Calculated properties

Within r²SCAN, V_O near the a-Al2O3/a-SiO2 interface (at a depth of 3.1 Å in amorphous SiO2 from interface 1, 2-fold coordinated by Si) (remark: one site in one model; includes a wider rearrangement of the stack; the same calculation in HSE06 missed its lab check) is found to have a trap energy ET − EV for the +2/0 transition, with respect to the a-Al2O3 valence band of 1.09 eV.

V_O near the a-Al2O3/a-InGa3Zn2O8 interface (at a depth of 3.1 Å in amorphous Al2O3 from interface 2, 3-fold coordinated by Al) was studied in HSE06 (remark: one site in one model; one charge is only metastable; a lower structure may be missing; this method missed its lab check), where its trap energy ET − EV for the +2/0 transition, with respect to the a-Al2O3 valence band equals 3.68 eV and its E_CBM(a-Al2O3) − ε(+2/0) equals 1.76 eV.

near-interface N vacancy in Al2O3/GaN(0001) (depth 3.5 Å in GaN, interface 2 = N-polar (000-1) GaN meeting Al2O3, 4 Ga nearest neighbours) was studied in HSE06 (remark: one site in one model; a metastable level; this method missed its lab check), where its trap energy ET − EV for the +1/0 transition, with respect to the a-Al2O3 valence band equals 4.56 eV, its E_CBM(a-Al2O3) − ε(+1/0) equals 0.87 eV, its 0/-1 CTL relative to the GaN VBM equals 3.07 eV, its (0/-1) charge transition level below the CBM of GaN equals 0.14 eV, its trap energy ET − EV for the 0/-1 transition, with respect to the a-Al2O3 valence band equals 4.54 eV and its E_CBM(a-Al2O3) − ε(0/-1) equals 0.90 eV.

Within HSE06, extra H atom at an interstitial site near the amorphous ZrO2/amorphous Al2O3 interface (host a-Al2O3, depth from interface 1: 1.7 Å, bonded neighbors: 1 O at q = +1, 1 Al at q = -1) (remark: one site in one model; a metastable level; the H stays a proton, with its electrons on the stack's own atoms; this method missed its lab check) is found to have a trap energy ET − EV for the 0/-1 transition, with respect to the a-Al2O3 valence band of 3.02 eV and an E_CBM(a-Al2O3) − ε(0/-1) of 2.41 eV.

Within HSE06, a Si3≡Si• dangling bond near the Al2O3/Si(001) interface (depth 0.6 Å in the Si, lower (001) face against Al2O3, interface 2) (remark: one site in one model; this method failed its lab check) is found to have a trap energy ET − EV for the 0/-1 transition, with respect to the a-Al2O3 valence band of 4.19 eV and an E_CBM(a-Al2O3) − ε(0/-1) of 1.25 eV.

Within HSE06, V_O near the a-Al2O3/a-In3GaZn2O8 interface (at a depth of 5.2 Å in amorphous Al2O3 from interface 2, 3-fold coordinated by Al) (remark: one site in one model; one charge is only metastable; the defect moves or rebonds away from this site; a lower structure may be missing; this method missed its lab check) is found to have a trap energy ET − EV for the +2/0 transition, with respect to the a-Al2O3 valence band of 4.33 eV and an E_CBM(a-Al2O3) − ε(+2/0) of 1.11 eV.